Simulation summary

the gas-phase oxidative addition Ru(Me-amd)2(CO) + HCl → RuH(Me-amd)2Cl(CO), Me-amd: N,N'-dimethylacetamidinate / ωB97M-V//ωB97X-D3(BJ) (remark: this method missed its lab check on activation energies; part of the path wasn't followed, so the barrier may be higher; one step's saddle wasn't found in DFT) / H(TS) − ΣH(isolated starting reactants) at 298 K for step 1 of 2 on the singlet path: -22.2 kJ mol⁻¹
gas-phase reaction HfCpCl3 + Si(NH2)4 → Hf(NH2)Cl3 + Si(NH2)3(cyclo[CHCHCHCHCH]), second reactant: a molecular model of an amino group; surface modeled: silicon nitride / ωB97M-V//ωB97X-D3(BJ) (remark: not checked against measurements; another of the model's groups binds in the highest saddle, which may lie too low) / H(TS) − ΣH(isolated starting reactants) at 298 K for step 2 of 2 on the singlet path: 67.6 kJ mol⁻¹
homogeneous gas reaction in which HfCl4 and SiH2Cl2 swap ligands to yield HfHCl3 and SiHCl3 / r2SCAN-D4//ωB97X-D3(BJ) (remark: not checked against measurements; a lower saddle may exist) / H(TS) − ΣH(isolated starting reactants) at 298 K for step 1 of 2 on the singlet path: 96.0 kJ mol⁻¹
gas-phase protolysis Ru(EtCp)(dmpd) + HI → Ru(EtCp)I + Hdmpd, Hdmpd: 2,4-dimethyl-1,3-pentadiene, dmpd: 2,4-dimethylpentadienyl / PW6B95-D3(BJ)//ωB97X-D3(BJ) (remark: the same calculation in ωB97M-V missed its lab check on activation energies; a far lower saddle may exist) / H(TS) − ΣH(isolated starting reactants) at 298 K for step 1 of 2 on the singlet path: -6.6 kJ mol⁻¹
gas-phase ligand exchange Cu(iPr-amd) + AlCl3 → CuCl + Al(iPr-amd)Cl2, iPr-amd: N,N'-diisopropylacetamidinate / PBE0-D3(BJ)//ωB97X-D3(BJ) (remark: not checked against measurements) / H(TS) − ΣH(isolated starting reactants) at 298 K for step 2 of 2 on the singlet path: -237.8 kJ mol⁻¹
vapor-phase conversion of Pt(CH3)2 into Pt(SiH2Cl)(CH3)2Cl via SiH2Cl2 oxidative addition / ωB97M-V//ωB97X-D3(BJ) (remark: this method missed its lab check on activation energies) / H(TS) − ΣH(isolated starting reactants) at 298 K for step 2 of 2 on the singlet path: -51.4 kJ mol⁻¹
the gas-phase addition WOF4 + BH3 → WH(BH2O)F4 / PBE0-D3(BJ)//ωB97X-D3(BJ) (remark: not checked against measurements) / H(TS) − ΣH(isolated starting reactants) at 298 K for step 1 of 2 on the singlet path: -6.5 kJ mol⁻¹
the gas-phase protolysis MoO2Br2 + N2H4 → MoO2(NH2NH)Br + HBr / PW6B95-D3(BJ)//ωB97X-D3(BJ) (remark: the same calculation in ωB97M-V missed its lab check on activation energies) / H(TS) − ΣH(isolated starting reactants) at 298 K for step 1 of 2 on the singlet path: 9.5 kJ mol⁻¹
the gas-phase silylation Pt(CH2CHCH2)2 + Si2H6 → Pt(CH2CHCH2)(SiH3) + SiH3CH2CHCH2 / r2SCAN-D4//ωB97X-D3(BJ) (remark: not checked against measurements) / H(TS) − ΣH(isolated starting reactants) at 298 K for step 1 of 2 on the singlet path: 35.7 kJ mol⁻¹
the gas-phase oxidative addition RhCl(CO) + SiH2Cl2 → RhH(SiHCl2)Cl(CO) / CCSD(T)//ωB97X-D3(BJ) (remark: the same calculation in ωB97M-V missed its lab check on activation energies; a lower saddle may exist; its basis overbinds saddles with such heavy atoms, so the barrier is probably too low) / TS enthalpy at 298 K vs. separated reactants (triplet path, step 2 of 2): 43.1 kJ mol⁻¹
protolytic elimination of HCl from WCl5 + N2H4 to form W(NH2NH)Cl4 in the gas phase / ωB97M-V//ωB97X-D3(BJ) (remark: this method missed its lab check on activation energies; a lower saddle may exist; a far lower saddle may exist; strong spin-orbit coupling is left out) / transition-state enthalpy at 298 K (relative to the separated reactants, doublet path, step 2 of 2): -49.8 kJ/mol
gas-phase ligand exchange Ru(CH3)Cp(CO)2 + AlH3 → RuH(CH3)(CO)2 + AlH2Cp / PBE0-D3(BJ)//ωB97X-D3(BJ) (remark: not checked against measurements) / H(TS) − ΣH(isolated starting reactants) at 298 K for step 2 of 2 on the singlet path: -19.3 kJ mol⁻¹
gas-phase oxidative addition RhCp + Si2H6 → Rh(SiH3)2Cp / PBE0-D3(BJ)//ωB97X-D3(BJ) (remark: the same calculation in ωB97M-V missed its lab check on activation energies) / TS enthalpy at 298 K vs. separated reactants (triplet path, step 2 of 2): -148.5 kJ mol⁻¹
gas-phase reaction Rh(acac) + H2 → RhH2(acac), acac: acetylacetonate / ωB97M-V//ωB97X-D3(BJ) (remark: this method missed its lab check on activation energies; a ground state's spin is unsure; a lower saddle may exist) / H(TS) − ΣH(isolated starting reactants) at 298 K for step 2 of 2 on the singlet path: -51.0 kJ mol⁻¹
gas-phase reaction Ru(C2H5)Cp(CO)2 + cyclo[CH2SiH2CH2SiH2] → Ru(CH2SiH2CH2SiH2CH2CH3)Cp(CO)2, second reactant: a molecular model of a carbosilane ring of two Si; surface modeled: a low-k organosilicate / PW6B95-D3(BJ)//ωB97X-D3(BJ) (remark: not checked against measurements; part of the path wasn't followed, so the barrier may be higher) / H(TS) − ΣH(isolated starting reactants) at 298 K for step 2 of 2 on the singlet path: 180.4 kJ mol⁻¹
the gas-phase addition WO2Cl2 + HCHO → W(HCOO)(OH)Cl2 / PW6B95-D3(BJ)//ωB97X-D3(BJ) (remark: not checked against measurements; strong spin-orbit coupling is left out) / H(TS) − ΣH(isolated starting reactants) at 298 K for step 2 of 2 on the singlet path: 193.6 kJ mol⁻¹